* GeMg₄O₅ (I4/mmm), at 5 GPa: r²SCAN cell volume per atom 9.9 Å³/atom
* AlHg₂CuSe₄ (Cm), -1% uniaxial strain along [001]: PBEsol cell volume per atom 24.8 Å³/atom